At the r2SCAN+rVV10//rev-vdW-DF2 level, the surface reaction RhH(PF3)4_ads → Rh(PF3)4_ads + H_ads on Rh(111) with 5.7 × 10¹⁴ cm⁻² of preadsorbed NH (slab cell with a surface area of 1.57 nm²) (remark: the same calculation in rev-vdW-DF2 missed its lab check on clean surfaces' barriers; an adsorbed state may be short-lived; the slab's lower magnetic state isn't used) shows an activation energy (Ea) relative to the adsorbed reactant state of 0.08 eV. According to optB88-vdW//rev-vdW-DF2, decomposition of adsorbed cyclic CH2CH2CH2CH2CH2 into adsorbed cyclic CH2CH2CH2CH2CH plus adsorbed H on θ-CuAl2(101) with Al/Cu termination (remark: the same calculation in rev-vdW-DF2 missed its lab check) has an activation energy (Ea) relative to the adsorbed reactant state of 1.56 eV and an ETS − E(gas-phase reactant) of 1.09 eV. According to r2SCAN+rVV10//rev-vdW-DF2, the ligand-release step Mo((CH3)3CN)2(N(CH3)2)2_ads → Mo((CH3)3CN)2(N(CH3)2)_ads + N(CH3)2_ads on Al-precovered Mo(321) (5.4 Al per nm²) (slab cell with a surface area of 1.67 nm²) (remark: the same calculation in rev-vdW-DF2 missed its lab check on clean surfaces' barriers) has an activation energy (Ea) relative to the adsorbed reactant state of 0.12 eV, an ETS − E(gas-phase reactant) of -3.30 eV and an ETS(covered) − ETS(clean), both relative to the gas phase of 1.89 eV. According to rev-vdW-DF2, the reaction Ru(Me-amd)2(CO)2* → Ru(Me-amd)2(CO)* + CO* on Al-terminated RuAl(100) precovered with 4.3 C2H5 per nm² (1.61 nm² cell, Me-amd: N,N'-dimethylacetamidinate) (remark: this method missed its lab check on clean surfaces' barriers) has an activation energy (Ea) relative to the adsorbed reactant state of 1.86 eV and an ETS − E(gas-phase reactant) of 0.92 eV.